Computed values

| formula | space group | case | functional | remark | result | experiment |
|---|---|---|---|---|---|---|
| Mo<sub>0.25</sub>Cr<sub>0.75</sub>P<sub>4</sub> | C2/c, No. 15 | statistically disordered mixed crystal | r2SCAN meta-GGA | - | E<sub>f</sub> -0.33 eV/atom | - |
| SiSe<sub>2</sub> | P2<sub>1</sub>/c, No. 14 | (110)-oriented surface, Se-terminated, with Se and SiSe<sub>2</sub> beneath | r²SCAN+rVV10 | - | calculated electronic band gap of the surface 2.54 eV | - |
| alpha-CaF<sub>2</sub> | - | Ca monovacancy (V<sub>Ca</sub>) | r²SCAN with HSE06 band edges | - | trap level E<sub>t</sub> − E<sub>v</sub> (1+/0) 1.18 eV; trap depth E<sub>c</sub> − E<sub>t</sub> (1+/0) 8.27 eV; trap level E<sub>t</sub> − E<sub>v</sub> (0/1−) 1.54 eV; trap depth E<sub>c</sub> − E<sub>t</sub> (0/1−) 7.91 eV; trap level E<sub>t</sub> − E<sub>v</sub> (1−/2−) 1.93 eV; trap depth E<sub>c</sub> − E<sub>t</sub> (1−/2−) 7.52 eV | - |
| Bi<sub>2</sub>SrO<sub>4</sub> | C2/m, No. 12 | neutral Bi monovacancy (V<sub>Bi</sub>), Wyckoff position 4i (0.1, 0, 0.81), Bi-rich limit | r²SCAN+rVV10 | - | formation energy E<sub>f</sub> 5.13 eV | - |
| LiTbSe2 | R-3m | (10-14) surface, ending in LiTbSe2 over LiTbSe2, from the bulk band edges | r2SCAN meta-GGA | 4f levels left out | ionization potential (IP) 5.23 eV | - |
| Nb<sub>2</sub>SrKO<sub>6</sub>F | Immm, No. 71 | (001)-oriented surface, K-terminated, with 2 O beneath | r2SCAN meta-GGA | - | isotropic part of the surface stress tensor (positive for tension) -0.6 N/m | - |
| ordered CdSe<sub>0.25</sub>S<sub>0.75</sub> | Pmn2<sub>1</sub>, No. 31 | H interstitial (H<sub>i</sub>) | DD-RSH-CAM | - | trap level E<sub>t</sub> − E<sub>v</sub> (1+/1−) 2.36 eV; trap depth E<sub>c</sub> − E<sub>t</sub> (1+/1−) 0.25 eV | - |
| CaSr<sub>2</sub>O<sub>3</sub> | P-3m1, No. 164 | interstitial O (O<sub>i</sub>) | r²SCAN with HSE06 band edges | - | trap level E<sub>t</sub> − E<sub>v</sub> (1+/0) 0.56 eV; trap depth E<sub>c</sub> − E<sub>t</sub> (1+/0) 4.31 eV; trap level E<sub>t</sub> − E<sub>v</sub> (0/2−) 3.04 eV; trap depth E<sub>c</sub> − E<sub>t</sub> (0/2−) 1.83 eV | - |
| Y<sub>3</sub>CeS<sub>6</sub> | P2<sub>1</sub>/m, No. 11 | (001)-oriented surface, S-terminated, with YS beneath, from the bulk band edges | r2SCAN meta-GGA | - | ionization potential (IP) 4.30 eV | - |
| walstromite (Ca<sub>2</sub>BaSi<sub>3</sub>O<sub>9</sub>) | - | substitutional K impurity at the Ba site (K<sub>Ba</sub>) | HSE06 hybrid DFT | further charges may be stable | trap level E<sub>t</sub> − E<sub>v</sub> (1+/0) 0.49 eV; trap depth E<sub>c</sub> − E<sub>t</sub> (1+/0) 6.02 eV; trap level E<sub>t</sub> − E<sub>v</sub> (0/1−) 0.93 eV; trap depth E<sub>c</sub> − E<sub>t</sub> (0/1−) 5.58 eV | - |
| β-Ga<sub>2</sub>O<sub>3</sub> | C2/m, No. 12 | complex of a substitutional Sn impurity at the Ga site and a substitutional C impurity at the O site (Sn<sub>Ga</sub>–C<sub>O</sub>) | HSE06 hybrid DFT | C_O–Sn_Ga(+5) may not be converged | association energy for C<sub>O</sub><sup>••••</sup> + Sn<sub>Ga</sub><sup>•</sup> → (C<sub>O</sub>-Sn<sub>Ga</sub>)<sup>•••••</sup> (positive = bound) -0.99 eV | - |
| YRh3B2 | P6/mmm | (10-10) surface, ending in B over 2 Rh | r2SCAN meta-GGA | - | E<sub>vac</sub> − E<sub>F</sub> 5.27 eV | - |
| GaAs | - | substitutional Sn impurity at the As site (Sn<sub>As</sub>) | DD-RSH-CAM | - | trap level E<sub>t</sub> − E<sub>v</sub> (1+/0) 0.17 eV; trap depth E<sub>c</sub> − E<sub>t</sub> (1+/0) 1.36 eV; trap level E<sub>t</sub> − E<sub>v</sub> (0/1−) 0.55 eV; trap depth E<sub>c</sub> − E<sub>t</sub> (0/1−) 0.98 eV | GaAs (F-43m): defect level below the conduction band = 5.87 meV (for Sn, shallow donor, 1s ground state), defect level below the conduction band = 0.00582 eV (for Sn, donor), defect level above the valence band = 171 meV (for Sn, acceptor), defect level above the valence band = 171 meV (for Sn, acceptor on As site) |
| La<sub>0.25</sub>Y<sub>0.75</sub>VO<sub>4</sub> | I4<sub>1</sub>/amd, No. 141 | statistically disordered mixed crystal | HSE06 hybrid DFT | - | separation between the VBM and the conduction-band edge close to wave vector (0, 0, 0.19) 4.64 eV | - |
| Al<sub>3</sub>PdNiCoZr<sub>3</sub> | P-6, No. 174 | (11-20)-oriented surface, Al-terminated, with Zr beneath | r2SCAN meta-GGA | - | E<sub>vac</sub> − E<sub>F</sub> 3.77 eV | - |
| A-type La<sub>2</sub>O<sub>3</sub> | - | substitutional N impurity at the O site (N<sub>O</sub>) | r2SCAN meta-GGA | - | trap level E<sub>t</sub> − E<sub>v</sub> (0/1−) 1.57 eV | - |
| ordered In<sub>0.5</sub>Ga<sub>0.5</sub>F<sub>2</sub> | C2/c, No. 15 | - | r²SCAN+rVV10 | - | layer thickness between outermost atomic planes 3.04 Å; layer-to-layer distance in the crystal 5.90 Å; min. interlayer contact length 3.47 Å | - |
| HfS<sub>2</sub> | R-3m, No. 166 | Hf monovacancy (V<sub>Hf</sub>), under the most favorable growth conditions for the defect | r²SCAN+rVV10 with HSE06 band edges | - | formation energy in the +1 charge state with the Fermi level at the valence band maximum 3.18 eV; formation energy in the 0 charge state with the Fermi level at the valence band maximum 3.27 eV; formation energy in the -1 charge state with the Fermi level at the valence band maximum 4.70 eV; formation energy in the -2 charge state with the Fermi level at the valence band maximum 5.70 eV; formation energy in the -3 charge state with the Fermi level at the valence band maximum 7.55 eV; formation energy in the -4 charge state with the Fermi level at the valence band maximum 8.80 eV | - |
| ZrMgN<sub>2</sub> | R-3m, No. 166 | Mg monovacancy (V<sub>Mg</sub>), under the most favorable growth conditions for the defect | r²SCAN with HSE06 band edges | further charges may be stable | energy of defect formation with the Fermi level at the gap centre 3.80 eV | - |
| C<sub>9</sub>H<sub>5</sub>N<sub>3</sub> | P2<sub>1</sub>/c, No. 14 | small hole polaron | r²SCAN+rVV10 | - | polaron self-trapping energy 0.17 eV; trap level above the valence band edge 0.59 eV; distortion energy E<sub>dist</sub> 0.42 eV | - |
| Sc<sub>2</sub>CaO<sub>4</sub> | Pnma, No. 62 | migration of the O vacancy, ion charge: -2, path: the easiest | r²SCAN on a learned potential's paths | - | migration energy barrier 0.76 eV | - |
| ZnMg<sub>2</sub>Te<sub>3</sub> | Cc, No. 9 | Te monovacancy (V<sub>Te</sub>), on the 4a site, fractional coordinates 0.38, 0.08, 0.14 | HSE06 hybrid DFT | - | trap level E<sub>t</sub> − E<sub>v</sub> (2+/0) 1.49 eV; trap depth E<sub>c</sub> − E<sub>t</sub> (2+/0) 1.44 eV; trap level E<sub>t</sub> − E<sub>v</sub> (0/2−) 2.30 eV; trap depth E<sub>c</sub> − E<sub>t</sub> (0/2−) 0.63 eV | - |
| U<sub>2</sub>N<sub>2</sub>Se | P-3m1, No. 164 | (0001)-oriented surface, U-terminated, with N beneath | r2SCAN meta-GGA | - | E<sub>vac</sub> − E<sub>F</sub> 2.63 eV | - |
| MoKCs<sub>2</sub>F<sub>6</sub> | Fm-3m, No. 225 | (110)-oriented surface, terminated by 2 F, with Cs<sub>2</sub>KMoF<sub>2</sub> beneath, from the bulk band edges | HSE06 hybrid DFT | - | ionization potential (IP) 4.97 eV | - |